{"compound": "MoSeS", "space_group": "P-3m1", "system": "holes", "method": "HSE06 with spin–orbit coupling", "Seebeck coefficient at 300 K (doping 1e+18 per cm³) [μV/K]": 486, "Seebeck coefficient at 300 K (doping 1e+19 per cm³) [μV/K]": 291, "Seebeck coefficient at 300 K (doping 1e+20 per cm³) [μV/K]": 118, "Seebeck coefficient at 300 K (doping 1e+21 per cm³) [μV/K]": 17}